Computed values

tetragonal Fe4SbAs [P4mm] (under biaxial strain of -1.2% in the (110) plane) was studied in PET-OMat-S (machine-learned potential), where its V/N equals 14.5 Å3/atom.
cubic Sr2AlBiO6 [Fm-3m] was studied in revTPSS, where its V/N equals 12.8 Å3/atom.
rhombohedral Mg6ZnO7 [R-3m] was studied in DFT-PBE, where its enthalpy of formation equals -2.49 eV per atom.
hexagonal iron monophosphide [P6_3/mmc] was studied in DFT-PBEsol (remark: without LO-TO splitting), where its highest phonon wavenumber at q = 0 (without LO–TO splitting) equals 371 cm^-1.
Within DFT-PBE, monoclinic SiGe3O8 [C2] (ε_[010] = -1%, uniaxial) is found to have a hole effective mass (harmonic mean over directions) of 2.630 m_e.
Within DFT-PBEsol, tetragonal Bi2Pd (under biaxial strain of +1.2% in the (001) plane) is found to have an average DOS within approximately ±0.2 eV of the Fermi level of 0.395 states/eV per atom and a Fermi velocity averaged over the Fermi surface of 8.840 10⁵ m/s.
Within DFT (LDA), Cu2GaAlO4 [C2/m] is found to have an enthalpy of formation of -1.93 eV per atom.
CoNi2Si6 [I4/mmm] (+1% uniaxial strain along [100]) was studied in DFT-PBE, where its V/N equals 13.2 Å3/atom.